{"compound": "KCdSbBr6", "space_group": "P312, No. 149", "method": "PBEsol+D3(BJ)", "formation energy [eV/atom]": -1.19}
{"compound": "ZnScSe2", "space_group": "P4/mmm, No. 123", "method": "PET-OMat-S (machine-learned potential)", "formation energy [eV/atom]": -1.02}
{"compound": "Cs2ScInBr6", "space_group": "R-3, No. 148", "method": "PET-MAD-S 1.6 (machine-learned potential)", "formation energy [eV/atom]": -1.92}
{"compound": "Sr10MgCd", "space_group": "I4/mmm, No. 139", "method": "PBEsol", "formation energy [eV/atom]": -0.05}
{"compound": "GaAlNSb", "space_group": "Cc, No. 9", "method": "PBEsol", "formation energy [eV/atom]": -0.31}
{"compound": "ScB3As4", "space_group": "P-4m2, No. 115", "method": "LDA", "formation energy [eV/atom]": -0.06}
{"compound": "AuCu", "space_group": "Pmma, No. 51", "method": "MACE-MPA-0 (machine-learned potential)", "formation energy [eV/atom]": -0.04, "experiment": "AuCu (phase not stated): formation enthalpy = -0.0967 eV/atom (298.15 K)"}
{"compound": "LuAlSi2", "space_group": "P-3m1, No. 164", "method": "SevenNet-l3i5 (machine-learned potential)", "formation energy [eV/atom]": -0.38}
{"compound": "CsAgPo", "space_group": "P4/nmm, No. 129", "method": "PBEsol", "formation energy [eV/atom]": -0.47}
{"compound": "TiMoN", "space_group": "P4/nmm", "method": "HSE06", "formation energy [eV/atom]": -1.12}
{"compound": "Rb2AgBr3Cl", "space_group": "Amm2, No. 38", "method": "MACE-MPA-0 (machine-learned potential)", "formation energy [eV/atom]": -1.32}
{"compound": "TiMoS4", "space_group": "R3m", "method": "r²SCAN+D3(BJ)", "formation energy [eV/atom]": -1.23}